Computed values

Task: estimate the r²SCAN+rVV10 result for BaGeSe3 (space group C2/m, monoclinic).
Answer: EFG tensor eigenvalue V_zz for Ba 7.55 ×10²¹ V/m², EFG asymmetry parameter η at the Ba site 0.41, modulus of the barium nuclear quadrupole coupling e²Qq/h 43.1 MHz, position of the highest-frequency peak in the barium NQR spectrum 22.1 MHz, EFG tensor eigenvalue V_zz for Ge -5.71 ×10²¹ V/m² and EFG asymmetry parameter η at the Ge site 0.95

Task: estimate the r²SCAN+rVV10 result for Na2AgSrBr5 (space group Cmc21).
Answer: EFG tensor eigenvalue V_zz for Ag -5.27 ×10²¹ V/m², EFG asymmetry parameter η at the Ag site 0.00, EFG tensor eigenvalue V_zz for Sr 1.97 ×10²¹ V/m², EFG asymmetry parameter η at the Sr site 0.83, modulus of the strontium nuclear quadrupole coupling e²Qq/h 14.5 MHz and position of the highest-frequency peak in the strontium NQR spectrum 2.28 MHz

Task: estimate the r²SCAN+U result for Mg2NiO6W (space group R3, rhombohedral).
Answer: EFG tensor eigenvalue V_zz for Ni 0.127 ×10²¹ V/m², EFG asymmetry parameter η at the Ni site 0.00, modulus of the nickel nuclear quadrupole coupling e²Qq/h 0.499 MHz, position of the highest-frequency peak in the nickel NQR spectrum 0.249 MHz, EFG tensor eigenvalue V_zz for W 3.44 ×10²¹ V/m² and EFG asymmetry parameter η at the W site 0.00

Task: estimate the r2SCAN result for NiZn2 (space group Cmcm).
Answer: EFG tensor eigenvalue V_zz for Ni -0.57 ×10²¹ V/m², EFG asymmetry parameter η at the Ni site 0.92, modulus of the nickel nuclear quadrupole coupling e²Qq/h 2.22 MHz and position of the highest-frequency peak in the nickel NQR spectrum 1.26 MHz

Task: estimate the r2SCAN result for Al4PtSr (space group Cmcm, orthorhombic).
Answer: EFG tensor eigenvalue V_zz for Sr 4.86 ×10²¹ V/m², EFG asymmetry parameter η at the Sr site 0.19, modulus of the strontium nuclear quadrupole coupling e²Qq/h 35.9 MHz and position of the highest-frequency peak in the strontium NQR spectrum 5.96 MHz

Q: What does r2SCAN give for HgKO9P3 (space group P212121, orthorhombic)?
A: The EFG tensor eigenvalue V_zz for K is 1.21 ×10²¹ V/m², the EFG asymmetry parameter η at the K site is 0.99, the modulus of the potassium nuclear quadrupole coupling e²Qq/h is 1.77 MHz and the position of the highest-frequency peak in the potassium NQR spectrum is 1.02 MHz.

Task: estimate the r²SCAN+rVV10 result for FrLi2Cl3 (space group Pbcn).
Answer: EFG tensor eigenvalue V_zz for Fr -2.50 ×10²¹ V/m², EFG asymmetry parameter η at the Fr site 0.76, EFG tensor eigenvalue V_zz for Li 0.044 ×10²¹ V/m², EFG asymmetry parameter η at the Li site 0.20, modulus of the lithium nuclear quadrupole coupling e²Qq/h 0.042 MHz and position of the highest-frequency peak in the lithium NQR spectrum 0.021 MHz

Task: estimate the r²SCAN+rVV10 result for Be2Br6HgRb2 (space group P-1, triclinic).
Answer: EFG tensor eigenvalue V_zz for Rb 2.17 ×10²¹ V/m², EFG asymmetry parameter η at the Rb site 0.31, modulus of the rubidium nuclear quadrupole coupling e²Qq/h 7.01 MHz, position of the highest-frequency peak in the rubidium NQR spectrum 3.56 MHz, EFG tensor eigenvalue V_zz for Be -0.29 ×10²¹ V/m² and EFG asymmetry parameter η at the Be site 0.98

Task: estimate the r2SCAN result for MnNa4S8Sn3 (space group R-3m, rhombohedral).
Answer: EFG tensor eigenvalue V_zz for Mn 0.51 ×10²¹ V/m², EFG asymmetry parameter η at the Mn site 0.00, modulus of the manganese nuclear quadrupole coupling e²Qq/h 4.05 MHz, position of the highest-frequency peak in the manganese NQR spectrum 1.22 MHz, EFG tensor eigenvalue V_zz for Sn 4.17 ×10²¹ V/m² and EFG asymmetry parameter η at the Sn site 0.21

Task: estimate the r²SCAN+rVV10 result for KBiCdCl6 (space group P-31c).
Answer: EFG tensor eigenvalue V_zz for K -0.064 ×10²¹ V/m², EFG asymmetry parameter η at the K site 0.00, modulus of the potassium nuclear quadrupole coupling e²Qq/h 0.094 MHz, position of the highest-frequency peak in the potassium NQR spectrum 0.047 MHz, EFG tensor eigenvalue V_zz for Bi 2.42 ×10²¹ V/m² and EFG asymmetry parameter η at the Bi site 0.00

Task: estimate the r2SCAN result for MgPdTe (space group C2, monoclinic).
Answer: EFG tensor eigenvalue V_zz for Te -9.60 ×10²¹ V/m² and EFG asymmetry parameter η at the Te site 0.55

Q: What does r2SCAN give for Am2CuKS4 (space group Cmcm, orthorhombic)?
A: The EFG tensor eigenvalue V_zz for K is -0.49 ×10²¹ V/m², the EFG asymmetry parameter η at the K site is 0.56, the modulus of the potassium nuclear quadrupole coupling e²Qq/h is 0.712 MHz, the position of the highest-frequency peak in the potassium NQR spectrum is 0.374 MHz, the EFG tensor eigenvalue V_zz for Cu is -1.65 ×10²¹ V/m² and the EFG asymmetry parameter η at the Cu site is 0.94.